Calculated properties

B₅P₂AsBi₂ (space group C2, monoclinic), at 20 GPa; PBEsol (remark: without LO-TO splitting); highest phonon wavenumber at q = 0 (without LO–TO splitting) 880 1/cm
Mg2PbSiSb4 (space group I-4), -0.8% biaxial strain in the (001) plane; PBEsol; volume 32.6 Å³/atom
Ge₂MnSe₄ (space group R3̄m, rhombohedral); r2SCAN+rVV10; softest optical mode frequency at q = 0 (negative if unstable) 36.51 1/cm
Ba₂SrAs₂ (space group P3̄m1, trigonal); HSE06; formation energy from the elements -1.21 eV/atom
SrCaAuBi (space group F4̄3m, cubic); PBEsol (remark: without LO-TO splitting); highest phonon wavenumber at q = 0 (without LO–TO splitting) 148 1/cm
FeGeN₂ (space group P6₃/mmc, hexagonal); LDA; net spin moment 0.40 μB/atom
MgSnGe₂O₆ (space group R3, rhombohedral); rVV10; direction-averaged hole mass m_h (harmonic mean) 0.637 m_0; Voigt–Reuss–Hill shear modulus 41.88 GPa; VRH Young's modulus 103.1 GPa; second-order elastic constant C11 233.7 GPa; second-order elastic constant C12 77.48 GPa
VTaCSe₂ (space group P3m1, trigonal); rev-vdW-DF2; formation energy from the elements -0.76 eV/atom
lonsdaleite-type tin; MACE-MPA-0 (machine-learned potential) (remark: without LO-TO splitting); highest phonon wavenumber at q = 0 (without LO–TO splitting) 164 1/cm; vs observed: Sn (β-Sn, I41/amd): highest zone-centre phonon 132.5 cm⁻¹ (Γ5 mode, neutron scattering)
Al₅P₄As (space group Imm2, orthorhombic); PET-OMat-S+D3(BJ) (machine-learned potential); Debye temperature from elastic constants 494.2 K
CdHgSe₂ (space group Cm, monoclinic); LDA; highest Gamma-point phonon wavenumber of the calculated cell 202.4 1/cm
Sr₂Ge (distrontium germanide) (space group Fm3̄m, cubic); PET-OMat-S (machine-learned potential); Voigt–Reuss–Hill shear modulus 19.87 GPa; VRH Young's modulus 47.93 GPa; second-order elastic constant C11 67.34 GPa; second-order elastic constant C12 7.05 GPa; second-order elastic constant C44 14.94 GPa; Voigt-Reuss-Hill Poisson ratio ν_VRH 0.206